1. 2H-AlN, Ru dopant on an Al site, charge -2, spin 3/2, about C3v symmetry, nucleus: N with 3 Al at 1.81 to 1.82 Å and 1 Ru at 2.21 Å, 2.21 Å from the atom with the most spin, mean of 3 alike: r2SCAN on HSE06 geometries quadrupole coupling eQVzz/h of ¹⁴N 0.72 MHz, net spin on the atom (in its Voronoi cell) 0.103 electrons